* reaction Ru(EtCp)(dmpd)* → Ru(EtCp)* + dmpd* on Ru(0001) precovered with 0.6 dmpd per nm², 1.59 nm² cell, dmpd: 2,4-dimethylpentadienyl: rev-vdW-DF2 (remark: this method missed its lab check on clean surfaces' barriers; the path may rise further; any barrier to entering the layer is left out; only an estimate, as no saddle converged; further bonds break past the saddle) transition-state energy referenced to the vapor-phase reactant -0.31 eV
* NH$_3$(ads) → NH$_2$(ads) + H(ads) on Mo(110) at a CH$_2$CHCH$_2$ precoverage of 2.7 nm⁻², A = 1.12 nm²: optB88-vdW//rev-vdW-DF2 (remark: the same calculation in rev-vdW-DF2 missed its lab check on clean surfaces' barriers; the barrier may be too high, as the path starts above the reactants' lowest state; any barrier to entering the layer is left out) transition-state energy referenced to the vapor-phase reactant 0.00 eV